Simulation summary

When a neutral Y atom on Ga's site in clean GaN(000-1)-(2×2) surface with Ga adatoms (A = 1.05 nm² per surface cell) is calculated with rev-vdW-DF2//r2SCAN+rVV10 (remark: r2SCAN+rVV10 missed its lab check), the energy change on moving the atom from the sixth atomic layer into an adatom's place, negative if favourable is -2.60 eV, the ΔE_seg(L6→L2), negative for favourable segregation is -2.11 eV and the ΔE_seg (L6 → L4), <0 favourable is -0.10 eV.